Calculated properties

* In₄AsP₃ (P4̄3m), B at an interstitial site (Bᵢ), ordered alloy: DD-RSH-CAM closest boron–phosphorus distance, charge state +3 1.94 Å, closest boron–phosphorus distance, charge state +1 1.74 Å
* GaP (gallium(III) phosphide), B dopant on a Ga site (B_Ga): DFT-HSE06 closest boron–phosphorus distance, charge state 0 2.08 Å, boron displacement from the lattice site in the 0 charge state 0.03 Å